DFT results

1. As1 Ga3 In2 P4 (Imm2, no. 44): DFT-PBEsol volume 23 Å³ per atom
2. Be2 Se1 Te3 Zn2 (C2, no. 5): DFT (r2SCAN) volume 24 Å³ per atom
3. Ti1 Zn3 Zr2 (P4/mmm, no. 123): r2SCAN+rVV10 volume 17 Å³ per atom
4. Ge1 In1 Ru3 Si1 (I4/mmm, no. 139): BEEF-vdW volume 15 Å³ per atom